First-principles data

Formula; Symmetry; System; Functional; Remark; Formation energy [eV]
YScSi2O7; C2; neutral Li interstitial, 33-atom cell, from the pure elements; MACE-MPA-0 (machine-learned potential); -; -0.13
InTi2N MAX phase; -; neutral In-on-Ti antisite, 32-atom supercell, elemental reference states; LDA; -; 4.07
YScN2; P-1; neutral Sc-on-Y antisite (site 2 of 2), 24-atom cell, from the pure elements; LDA; -; -0.48
Al4PbBaTe8; No. 89; neutral Te vacancy, 28-atom supercell, elemental reference states; PBE; -; 2.27
ordered W0.5Mo0.5O3; No. 99; neutral O vacancy (next to 1 W), 32-atom supercell, elemental reference states; r2SCAN; -; 3.53
InGaZnO4; Imma; neutral O vacancy (next to 2 Ga, 1 In and 1 Zn), 28-atom cell, from the pure elements; r2SCAN+D4; -; 4.78
SiC; No. 194; neutral H at an interstitial site, 48-atom supercell, C-rich conditions; PBE; doubtful: it includes the strain energy of another functional's geometry; 1.65
scheelite-type ZrGeO4; -; neutral Zr vacancy, 24-atom supercell, elemental reference states; LDA; doubtful: it includes the strain energy of another functional's geometry; 17.85